DFT results

According to PET-OMAD-S (machine-learned potential), the Mo2PtC (10-10) surface (P-3m1) (film thickness 7.5 Å) has an E_surf of 2.2 J/m².
At the BLYP level, the BaCaCdAs2 (110) surface (Cmc21) (film thickness 8.6 Å) (remark: doubtful: it includes the strain energy of another functional's geometry) shows an E_surf of 0.6 J/m².
At the PET-MAD-S 1.6 (machine-learned potential) level, the Mg4AuZn3 (10-10) surface (R-3m) (film thickness 4.0 Å) shows an E_surf of 1.0 J/m².
At the DFT-r2SCAN level, the ordered Mg0.25Hg0.75Te (11-20) surface (R3m) (film thickness 4.6 Å) shows an E_surf of 0.2 J/m².
According to r²SCAN+rVV10, the W7Co6 (10-11) surface (R-3m) (film thickness 8.1 Å) (remark: doubtful: it includes the strain energy of another functional's geometry) has an E_surf of 4.0 J/m².
At the DFT-PBEsol level, the AuAsO4 (100) surface (I-4) (film thickness 12.1 Å) shows an E_surf of 0.3 J/m².
At the SevenNet-0 (machine-learned potential) level, the (100) surface of Ti2Se (C2/m) (20.6 Å film) shows an E_surf of 0.8 J/m².
According to DFT-HSE06, the (001) surface of MnGa12 (Im-3) (3.7 Å film) (remark: doubtful: it includes the strain energy of another functional's geometry) has an E_surf of 0.5 J/m².
According to SevenNet-l3i5 (machine-learned potential), the (10-10) surface of In6N3PAs2 (P31m) (17.3 Å film) has an E_surf of 0.2 J/m².
At the mBEEF level, the Ti3Te (111) surface (Pm-3m) (film thickness 11.8 Å) (remark: doubtful: it includes the strain energy of another functional's geometry) shows an E_surf of 1.3 J/m².
At the DFT-r2SCAN level, the BaPdP (11-20) surface (P63/mmc) (film thickness 4.2 Å) shows an E_surf of 0.8 J/m².
According to DFT-PBEsol, the YNi4GaAl2 (10-10) surface (R-3m) (film thickness 3.5 Å) has an E_surf of 1.9 J/m².